DFT results

Compound & Symmetry & Functional & Cell volume per atom [Å3/atom] \\
\hline
Ta2V5 & I4/mmm & hybrid DFT (HSE06) & 14.6 \\